Calculated properties

[DFT-r2SCAN] tantalum monophosphide (TaP) [I4_1md, no. 109], free-standing (001) nanofilm (thickness 0.57 nm), asymmetrically terminated, 4 atomic layers with Ta topmost, temperature 300 K, transport axis: in-plane <100> with the smaller conductance, atomic-sphere-projected (remark: magnetic here, unlike the bulk, perhaps spuriously; functionals differ widely on its moments): G_layer/G_total (ballistic, layer 1 from the top, Ta) = 62.9 %, G_layer/G_total (ballistic, layer 2 from the top, P) = 5.3 %, G_layer/G_total (ballistic, layer 3 from the top, Ta) = 22.9 %, G_layer/G_total (ballistic, layer 4 from the top, P) = 8.9 %